Computed values

Formula & Symmetry & System & Method & Remark & Formation enthalpy [eV/atom] \\
\hline
Ti3MoCo2Si3 & Amm2 & - & MACE-MPA-0 (machine-learned potential) & - & -0.7 \\
CoPt3 & P4/nmm & - & SevenNet-0 (machine-learned potential) & - & 0.0 \\
In2BiAs & P-4m2 & - & RPA@r2SCAN & - & -0.1 \\
C2H6N10S2 & P-1 & - & MACE-MPA-0+D3(BJ) (machine-learned potential) & - & 0.1 \\
AgGe2Te3 & C2/c & - & HSE06 hybrid DFT & doubtful: it includes the strain energy of another functional's geometry & 0.0 \\
Lu6Ga2N & Fm-3m & - & MACE-MPA-0 (machine-learned potential) & - & -0.7 \\
ZrSn2S6 & R-3 & - & r2SCAN+rVV10+SOC & doubtful: it includes the strain energy of another functional's geometry & -0.9 \\
Sn2SSe & P4/mmm & - & PET-OMAD-S (machine-learned potential) & - & -0.4 \\
Bi2In2Sb2Se9 & C2/m & - & PET-OMAD-S (machine-learned potential) & doubtful: it includes the strain energy of another functional's geometry & -0.4 \\
Hg6S4SeTe & Cm & - & r2SCAN+rVV10 & doubtful: it includes the strain energy of another functional's geometry & -0.2 \\
Ga7P3AsSb3 & Imm2 & - & OFR2 & doubtful: it includes the strain energy of another functional's geometry & 0.0 \\
Sc4Sb2SiP & P-3m1 & - & DFT (PBEsol) & - & -1.0 \\
W2MoSe3STe2 & P1 & P1 order with 38% unlike pairs & rev-vdW-DF2 & - & -0.5 \\
Hf2Ta6SiGe3 & C2 & - & DFT (PBEsol) & - & -0.5 \\
Be4FePb & F-43m & - & PET-OMat-S (machine-learned potential) & - & 0.3 \\
Zr6IrCo & I4/mmm & - & r2SCAN meta-GGA & - & -0.3 \\
Ni4CuIn5 & P3m1 & - & PET-OMat-S (machine-learned potential) & - & 0.1 \\
ZrVGe & I4/mmm & - & BEEF-vdW & doubtful: it includes the strain energy of another functional's geometry & -0.6 \\
MgBeZn3Se5 & Imm2 & - & rSCAN & doubtful: it includes the strain energy of another functional's geometry & -1.0 \\
Pd6AgAl2 & Fmmm & - & DFT (PBEsol) & - & -0.5 \\
ScTi2BiO6 & I4mm & - & r2SCAN meta-GGA & - & -2.8 \\
Co6Zn3Al2Ga & Cmmm & - & DFT (PBEsol) & - & -0.3 \\
WRuCo4 & F-43m & - & rMS-RPBEl & doubtful & 0.0 \\
Mg5STe4 & Imm2 & - & DFT (PBEsol) & - & -0.9 \\